DFT results

Task: estimate the r2SCAN meta-GGA result for molybdenum on the tantalum site (Mo_{Ta}) in ditantalum carbide (No. 164) (remark: not checked against measurements).
Answer: defect formation energy of dissolved Mo, chemical potentials fixed by bulk Mo and bulk Ta 0.96 eV